Simulation summary

compound, symmetry, case, theory, remark, ⁹¹Zr anisotropic hyperfine coupling constant b (A∥ = a + 2b) [MHz]
baddeleyite (zirconium oxide), -, "complex formed by substitutional scandium on the zirconium site and substitutional yttrium on the zirconium site, charge -1, spin 1/2, about C1 symmetry, nucleus: Zr with 7 O at 2.06 to 2.19 Å, 2.18 Å from the atom with the most spin", HSE06, this charge is never the stable one; the isotropic part lacks core polarization, 0.65
HfZrO4 (hafnium zirconate), Pc, "substitutional yttrium on the hafnium site, polar orthorhombic phase, Hf and Zr in alternate (001) planes, charge 0, spin 1/2, about C1 symmetry, nucleus: Zr with 7 O at 2.05 to 2.23 Å, 3.16 Å from the atom with the most spin", PBEsol on HSE06 geometries, "a lower, rearranged state exists; the defect's images may have set the spin's place; the isotropic part lacks core polarization", -0.43